palmierite-type Ba3Nb2O8 (R-3m), Si substituting for O (2-fold site), 1 in 32; MACE-MPA-0 (machine-learned potential); substitution energy E_sub 7.54 eV
B1 yttrium(III) nitride, Ir dopant on an Y site, 1 in 16; HSE06 hybrid DFT (remark: doubtful: it includes the strain energy of another functional's geometry); substitution energy E_sub 5.52 eV
Mo3Te4 (R-3), Cu substituting for Mo, 1 in 12; HSE06 hybrid DFT (remark: doubtful: the cell isn't fully relaxed); substitution energy E_sub 1.18 eV
Zr2Ti3Si4 (P21/c), In substituting for Si (next to 1 Si, 5 Ti and 3 Zr), 1 in 16; vdW-DF-C09 (remark: doubtful: it includes the strain energy of another functional's geometry); substitution energy E_sub 2.56 eV
Ga4InBP6 (P3m1), Ge dopant on a P site (site 5 of 6), 1 in 24; BEEF-vdW (remark: doubtful: it includes the strain energy of another functional's geometry); substitution energy E_sub 1.68 eV
ZnMg3Ge2O8 (R-3m), Si dopant on a Ge site, 1 in 4; r2SCAN meta-GGA; substitution energy E_sub -3.15 eV
In8P4As3Sb (Cm), Hg dopant on an In site (site 7 of 8), 1 in 16; r²SCAN+SOC (remark: doubtful: it includes the strain energy of another functional's geometry); substitution energy E_sub 1.16 eV
Ta5Si3 (Fmmm), Pt substituting for Si (10-fold site), 1 in 12; DFT-LDA (remark: doubtful: it includes the strain energy of another functional's geometry); substitution energy E_sub 0.26 eV
Pt2CuAl (P4/mmm), Sc substituting for Pt, 1 in 16; DFT (PBEsol); substitution energy E_sub 0.45 eV
Si7C4Ge3 (P1), B dopant on a C site (site 1 of 4), 1 in 8; DFT-LDA (remark: doubtful: it includes the strain energy of another functional's geometry); substitution energy E_sub -0.48 eV
AuNb4SiC2 (P-6m2), N dopant on a C site, 1 in 8; r2SCAN meta-GGA; substitution energy E_sub -0.73 eV
SnSc6MgN8 (P-42m), Nb dopant on a Sn site, 1 in 4; r²SCAN+D3(BJ)-ATM (remark: doubtful: it includes the strain energy of another functional's geometry); substitution energy E_sub -1.99 eV
La2RbCsO4 (P-6m2), Ba dopant on a La site, 1 in 8; DFT (PBEsol); substitution energy E_sub 4.05 eV
CdK2O2 (Pbcn), Sr dopant on a K site, 1 in 16; PET-MAD-S 1.6 (machine-learned potential); substitution energy E_sub -1.82 eV
CaWO4 (C2/c), Lu substituting for Ca, 1 in 4; r2SCAN meta-GGA; substitution energy E_sub 0.36 eV
D022 Pd3Ta (I4/mmm), Cd dopant on a Pd site (site 2 of 2), 1 in 27; SCAN+rVV10 (remark: doubtful: it includes the strain energy of another functional's geometry); substitution energy E_sub 1.27 eV
BiIn2LaSe4 (P2/m), S dopant on a Se site (next to 2 Bi, 3 In and 1 La), 1 in 16; optB88-vdW (remark: doubtful: it includes the strain energy of another functional's geometry); substitution energy E_sub -0.12 eV
Hf2Rh (Fd-3m), Ta substituting for Hf (6-fold site), 1 in 16; r²SCAN+SOC (remark: doubtful: it includes the strain energy of another functional's geometry); substitution energy E_sub 0.57 eV
Cd7S2Se3Te2 (Cm), Cl dopant on a Te site (site 1 of 2), 1 in 6; HSE06 hybrid DFT (remark: doubtful: it includes the strain energy of another functional's geometry); substitution energy E_sub 0.23 eV
HfZr3WC5 (R3m), Ta substituting for Hf, 1 in 4; r²SCAN+SOC (remark: doubtful: the cells may differ in a second way, such as a distortion that only some of them made, so their differences needn't come from the stated change); substitution energy E_sub 0.60 eV
Rh3ZrY2 (P-3m1), Sr dopant on an Y site, 1 in 12; r2SCAN meta-GGA; substitution energy E_sub 1.59 eV
Al3Co3WTi (P-4m2), Hf dopant on a W site, 1 in 4; DFT (PBEsol); substitution energy E_sub -0.99 eV
β-tungsten silicide, Ce dopant on a W site, 1 in 9; SevenNet-0 (machine-learned potential); substitution energy E_sub -0.18 eV
vanadium disilicide (P3212), Zn dopant on a Si site, 1 in 18; AM05 (remark: doubtful: it includes the strain energy of another functional's geometry); substitution energy E_sub 1.26 eV